{"compound": "KBa6Sc", "space_group": "P-6m2", "method": "PET-MAD-S 1.6 (machine-learned potential)", "remark": "without LO-TO splitting", "top zone-centre optical mode [cm^-1]": 105}
{"compound": "magnesium lead silicide Mg4PbSi", "space_group": "R3m, No. 160", "method": "MACE-MPA-0 (machine-learned potential)", "remark": "without LO-TO splitting", "top zone-centre optical mode [cm^-1]": 232}
{"compound": "aluminum indium nitride AlIn5N6", "space_group": "Cm, No. 8", "method": "SevenNet-l3i5 (machine-learned potential)", "remark": "without LO-TO splitting", "top zone-centre optical mode [cm^-1]": 605}
{"compound": "indium manganese fluoride InMnF4", "space_group": "P-43m, No. 215", "method": "MACE-MPA-0 (machine-learned potential)", "remark": "not the ground state; without LO-TO splitting", "top zone-centre optical mode [cm^-1]": 491}
{"compound": "K3BrI2", "space_group": "P4/mmm, No. 123", "method": "PET-OMAD-S (machine-learned potential)", "remark": "without LO-TO splitting", "top zone-centre optical mode [cm^-1]": 133}
{"compound": "YNbN2S", "space_group": "P-6m2", "system": "+1% uniaxial strain along [0001], other dimensions held", "method": "DFT-PBEsol", "remark": "without LO-TO splitting", "top zone-centre optical mode [cm^-1]": 797}
{"compound": "GaAlAsSb", "space_group": "R3m, No. 160", "system": "(0001) biaxial strain, ε = +1.6%", "method": "DFT-PBE", "remark": "without LO-TO splitting", "top zone-centre optical mode [cm^-1]": 307}
{"compound": "scandium carbide Sc4C3", "space_group": "R-3m, No. 166", "method": "DFT (LDA)", "remark": "without LO-TO splitting", "top zone-centre optical mode [cm^-1]": 619}